Computed values

Within MACE-MPA-0 (machine-learned potential), a neutral Hf-on-Zr antisite in HfZrO3S in Pmm2 (24-atom cell, from the pure elements) is found to have an E_form of -0.49 eV.
A neutral Zr-on-Ti antisite in ZrTi3N4 in Pm-3m (32-atom cell, from the pure elements) was studied in r2SCAN meta-GGA, where its E_form equals 0.06 eV.
Within MACE-MPA-0+D3(BJ) (machine-learned potential), a neutral As vacancy (site 3 of 6) in InGa2Al3As6 in Pm (24-atom cell, from the pure elements) is found to have an E_form of 2.48 eV.
Within RPBE, a neutral S vacancy (2-fold site) in GaNbS2Se2 in Pm (24-atom cell, from the pure elements) (remark: doubtful: it includes the strain energy of another functional's geometry) is found to have an E_form of 0.46 eV.